When a zinc-for-silicon substitution (site 2 of 2) in PdNiSi2 (Pmn21, No. 31) (1-in-16 replacement) is calculated with DFT-PBE, the cell parameter a is 3.351 Å, the b-axis length is 5.476 Å, the c-axis length is 5.991 Å, the average distance from the dopant site to its 8 nearest neighbors is 2.586 Å and the change in average atomic volume is 0.213 %. We ran DFT-r2SCAN on a mercury-for-gallium substitution (site 5 of 5) in GaVC2 (P1, No. 1) (1-in-10 replacement) (remark: doubtful: it includes the strain energy of another functional's geometry) and found that its substitutional energy is 3.20 eV. When ordered InSe0.5S0.5 (P63mc, No. 186) is calculated with MACE-MPA-0+D3(BJ) (machine-learned potential), the enthalpy of formation is -0.55 eV/atom. When the (001) surface of MnP-type CoP (slab thickness = 5.5 Å) is calculated with DFT-PBE (remark: doubtful: it includes the strain energy of another functional's geometry), the γ_surf is 1.88 J/m2.